At the PBEsol+D3(BJ) level, substitutional K on the Ca site in calcium monoaluminate in No. 11 (1 of 4 replaced) (remark: doubtful: the moment doesn't fit the electron count, so bands are partly filled on this k-mesh) shows a net μ<sub>spin</sub> per cell of 0.866 μB and a maximum local spin moment of 0.106 μB.
At the DFT (PBEsol) level, substitutional S on the F site in CsHgFCl<sub>2</sub> in No. 11 (1 of 6 replaced) shows a net μ<sub>spin</sub> per cell of 1 μB and a maximum local spin moment of 0.476 μB.
At the SCAN+rVV10 level, Y substituting for Sr in SrV2O5 in P21/m (1 in 4) (remark: doubtful) shows a net μ<sub>spin</sub> per cell of 0.004 μB and a maximum local spin moment of 1.215 μB.
At the hybrid DFT (HSE06) level, a neutral Bi interstitial in BaLaFeBiO<sub>6</sub> in No. 8 (calculated in a cell of 30 atoms) shows a net μ<sub>spin</sub> per cell of 13 μB and a maximum local spin moment of 3.982 μB.
According to DFT (PBEsol), Ag substituting for Ni in ilmenite NiTiO3 in R-3 (1 in 8) (remark: not the ground state) has a net μ<sub>spin</sub> per cell of 13 μB and a maximum local spin moment of 1.478 μB.
At the mTASK level, W substituting for Re in LiBa2ReN4 in P21/m (1 in 4) shows a net μ<sub>spin</sub> per cell of 1 μB and a maximum local spin moment of 0.539 μB.
At the DFT (LDA) level, As substituting for S (next to 3 Ca and 3 Sb) in Ca3Sb2S4Te2 in R-3m (1 in 16) (remark: doubtful: the moment doesn't fit the electron count, so bands are partly filled on this k-mesh) shows a net μ<sub>spin</sub> per cell of 0.867 μB and a maximum local spin moment of 0.106 μB.
According to vdW-DF2, substitutional Te on the Cl site (next to 6 Cs) in Cs<sub>3</sub>Ag<sub>2</sub>Cl<sub>3</sub>Br<sub>2</sub> in No. 69 (1 of 9 replaced) (remark: doubtful) has a net μ<sub>spin</sub> per cell of 0.311 μB.
At the HSE06+D3(BJ) level, Bi substituting for Pt (site 1 of 2) in VPt3S8 in P-3m1 (1 in 9) (remark: doubtful) shows a net μ<sub>spin</sub> per cell of 4 μB.
At the DFT (LDA) level, Bi substituting for Sn in Sr4SnO6 in R-3c (1 in 4) shows a net μ<sub>spin</sub> per cell of 0.987 μB and a maximum local spin moment of 0.150 μB.
At the OFR2 level, In substituting for Si in Sr3Fe3Si2NbO14 in P321 (1 in 6) (remark: not the ground state) shows a net μ<sub>spin</sub> per cell of 44 μB and a maximum local spin moment of 3.894 μB.
At the hybrid DFT (HSE06) level, substitutional O on the N site (next to 3 Al and 3 Y) in Y<sub>3</sub>Sc<sub>2</sub>Al<sub>2</sub>N<sub>7</sub> in No. 12 (1 of 21 replaced) (remark: doubtful) shows a net μ<sub>spin</sub> per cell of 0.500 μB and a maximum local spin moment of 0.030 μB.
According to DFT (r2SCAN), substitutional As on the O site (4-fold site) in trizinc divanadate in No. 64 (1 of 16 replaced) has a net μ<sub>spin</sub> per cell of 1 μB and a maximum local spin moment of 0.353 μB.
According to TASK, substitutional Tl on the Cd site in Mg<sub>3</sub>CdS<sub>4</sub> in No. 215 (1 of 8 replaced) has a net μ<sub>spin</sub> per cell of 0.996 μB and a maximum local spin moment of 0.242 μB.
At the HSE03 level, substitutional Ca on the Ba site in BaYMnS<sub>4</sub> in No. 11 (1 of 4 replaced) shows a net μ<sub>spin</sub> per cell of 16 μB and a maximum local spin moment of 3.690 μB.
At the PBEsol+D3(BJ) level, substitutional Hg on the Ag site in KAgF<sub>6</sub> in No. 166 (1 of 4 replaced) shows a net μ<sub>spin</sub> per cell of 0.998 μB and a maximum local spin moment of 0.251 μB.